Within r2SCAN, tetragonal Zn4Pd2Ni [I4/mmm] is found to have a calculated electronic band gap of 0.00 eV.

monoclinic VLaOS2 [C2/m] was studied in r2SCAN, where its maximum integrated spin magnetization within an atomic sphere equals 1.75 Bohr magnetons.

monoclinic PbCaNa2Cl8 [P2/m] was studied in r2SCAN+rVV10, where its enthalpy of formation equals -1.75 eV/atom.

Within r2SCAN, orthorhombic HgCuRbF6 [Imma] is found to have an enthalpy of formation of -2.02 eV/atom.

Within r2SCAN, monoclinic Ga5Mn2Ti4 [P2/m] is found to have a mean atomic volume of 15.6 Å3/atom.

Within r2SCAN+U, quadruple perovskite Fe4Cu3LaO12 is found to have an electric field gradient asymmetry η at the iron nucleus of 0.00, a V_zz(O) of -8.62 ×10²¹ V/m², an electric field gradient asymmetry η at the oxygen nucleus of 0.91, a magnitude of the O quadrupole coupling constant of 5.34 MHz and a highest NQR transition frequency for O of 1.43 MHz.

Within r2SCAN, tetragonal ZnPb2F6 [P42/ncm] is found to have a lead 6s occupation number per atom of 1.9, a band center ε_6s − E_VBM of occupied Pb states of -4.80 eV, a lead 6p occupation number per atom of 0.7, a band center ε_6p − E_VBM of occupied Pb states of -3.58 eV, a zinc 3d occupation number per atom of 10 and a band center ε_3d − E_VBM of occupied Zn states of -3.17 eV.

orthorhombic VBiBa2O6 [Cmc21] was studied in r2SCAN, where its elastic constant C44 equals 19.7 GPa, its elastic constant C55 equals 18.0 GPa and its elastic constant C66 equals 6.3 GPa.

Within r2SCAN, tetragonal PtPd3Ca2Ge4 [P-4m2] is found to have a ratio of absorption cross-section to particle volume for a small sphere suspended in water at wavelengths of 400 to 700 nm of 36 μm²/μm³ and a ratio of absorption cross-section to particle volume for a small sphere suspended in water at wavelengths of 700 to 1350 nm of 3.7 μm²/μm³.

rhombohedral Al3NaFr2F12 [R-3m] was studied in r2SCAN shifted to the HSE06 gap, where its direct absorption onset at α = 1 μm⁻¹ equals 9.25 eV, its calculated onset–gap separation (E_onset − E_gap) equals 0.17 eV, its direct absorption onset at α = 10 μm⁻¹ equals 10.19 eV, its direct-transition absorption coefficient α(589 nm) equals 0.00 per μm and its η_max of an ideal 0.5 μm thick solar cell (direct transitions only) equals 0.0 %.

Within r2SCAN, monoclinic Ag2IrBa6 [P21/c] is found to have an average atomic basin volume of barium from Bader analysis of 42.9 Å³, an average atomic basin volume of iridium from Bader analysis of 41.9 Å³ and an average atomic basin volume of silver from Bader analysis of 53.4 Å³.

triclinic C16H13IOSe [P-1] was studied in r2SCAN+rVV10, where its V_zz(O) equals 17.1 ×10²¹ V/m², its electric field gradient asymmetry η at the oxygen nucleus equals 0.88, its magnitude of the O quadrupole coupling constant equals 10.6 MHz, its highest NQR transition frequency for O equals 2.86 MHz, its V_zz(Se) equals -59.9 ×10²¹ V/m² and its electric field gradient asymmetry η at the selenium nucleus equals 0.53.

Within r2SCAN, orthorhombic SnNi2Ca2 [Cmmm] is found to have an enthalpy of formation of -0.29 eV/atom.

cubic SnCuNiSc [F-43m] was studied in r2SCAN, where its imaginary part of the interband dielectric function at 3 eV equals 14 and its imaginary part of the interband dielectric function at 5 eV equals 11.

Within r2SCAN, hexagonal InAg2Ba [P63/mmc] is found to have a nearest-neighbour Ag–In distance of 2.84 Å and a nearest-neighbour Ba–Ag distance of 3.35 Å.

Within r2SCAN, CaZn(SO4)2 [C2/m] is found to have a compression modulus of 65 GPa.

monoclinic Au6AgCuBa2 [C2/m] was studied in r2SCAN, where its V_zz(Ba) equals 2.24 ×10²¹ V/m², its electric field gradient asymmetry η at the barium nucleus equals 0.15, its magnitude of the Ba quadrupole coupling constant equals 12.8 MHz, its highest NQR transition frequency for Ba equals 6.42 MHz, its V_zz(Cu) equals -4.16 ×10²¹ V/m² and its electric field gradient asymmetry η at the copper nucleus equals 0.73.

orthorhombic Bi4Pd4Ba3 [Pmmm] was studied in r2SCAN+rVV10, where its density of states at the Fermi energy equals 0.29 per eV per atom.

Within r2SCAN, hexagonal Na3La9O27B8 [P-62m] is found to have an effective mass of electrons of 1.70 m_0.

tetragonal RhScGe [P4/nmm] was studied in r2SCAN, where its mean atomic volume equals 17.4 Å3/atom.

C13H19N3O2 [P21] was studied in r2SCAN+rVV10, where its nearest-neighbour C–H distance equals 1.09 Å, its shortest N–N distance equals 1.25 Å, its nearest-neighbour C–O distance equals 1.43 Å and its nearest-neighbour C–N distance equals 1.46 Å.

monoclinic PtSr2SbO6 [C2/m] was studied in r2SCAN, where its pressure derivative of the band gap equals 3.9 meV/GPa, its calculated band gap volume deformation potential equals -0.45 eV, its calculated direct band gap deformation potential ∂E_g,dir/∂ln V equals -0.52 eV, its d(log moment)/d(log volume) equals 0.20 and its K equals 115 GPa.

cubic V7Ge [Pm-3] was studied in r2SCAN, where its average Bader charge of V equals 0.20 e and its average Bader charge of Ge equals -1.40 e.

Within r2SCAN, tetragonal CuCaSb2 [P4/nmm] is found to have a daylight transmittance of a 10 nm film of 63 %, a hyperbolic spectral bandwidth Δ(ħω) of 0.06 eV and an average interband contribution to Im(ε) in the 800–2500 nm range of 23.

hexagonal Al3PdSr3Si2 [P-62m] was studied in r2SCAN, where its reflectivity (450 nm) equals 46 %, its reflectivity (550 nm) equals 55 %, its reflectivity (633 nm) equals 55 % and its reflectivity (650 nm) equals 54 %.

YAgInSn [Pmmm] was studied in r2SCAN, where its elastic constant C11 equals 116 GPa, its elastic constant C12 equals 55.9 GPa, its elastic constant C13 equals 50.3 GPa, its elastic constant C22 equals 121 GPa, its elastic constant C23 equals 42.4 GPa and its elastic constant C33 equals 101 GPa.

Within r2SCAN+rVV10, trigonal ZnBiNaCl6 [P-31c] is found to have a calculated E_g^dir of 4.34 eV and a calculated band gap including spin-orbit coupling of 3.29 eV.

tetragonal Pd5MgSe [P4/mmm] was studied in r2SCAN, where its V_zz(Mg) equals -0.05 ×10²¹ V/m², its electric field gradient asymmetry η at the magnesium nucleus equals 0.00, its magnitude of the Mg quadrupole coupling constant equals 0.248 MHz, its highest NQR transition frequency for Mg equals 0.074 MHz, its V_zz(Se) equals 1.02 ×10²¹ V/m² and its electric field gradient asymmetry η at the selenium nucleus equals 0.00.

Within r2SCAN, orthorhombic Ga9Co3Y2 [Cmcm] is found to have an yttrium 4d density of states at the Fermi energy per eV per yttrium atom of 0.47, a cobalt 3d density of states at the Fermi energy per eV per cobalt atom of 0.72, a gallium 4s density of states at the Fermi energy per eV per gallium atom of 0.022 and a gallium 4p density of states at the Fermi energy per eV per gallium atom of 0.16.

La12Rh6In [Im-3] was studied in r2SCAN, where its electron count per formula unit in the interstitial region equals 0.50.

Within r2SCAN, Sr2Au3 [R-3m] is found to have a CIE L* of 77, an a* coordinate in CIELAB color space of 11, a CIELAB b* (+ yellow, − blue) of 19 and a colour coordinate C* (CIELAB) of 22.

monoclinic TiZrN [C2/m] was studied in r2SCAN, where its ρ × λ (worst axis) equals 26.6 ×10⁻¹⁶ Ω m² and its spin polarization of the current equals 7 %.